When the gallium-gallium pair (Ga(Mg)–Ga(Mg)) in MgO (space group Fm3̄m) (charge -1, spin 1/2, about C2h symmetry, nucleus: Mg with 6 O at 2.01 to 2.12 Å, 4.45 Å from the atom with the most spin, mean of 2 alike) is calculated with DD-PBE0 on HSE06 geometries (remark: this charge is never the stable one), the magnesium-25 quadrupole coupling constant eQV_zz/h is -5.45 MHz and the spin density integrated over the atom's Voronoi cell is 0.004 electrons.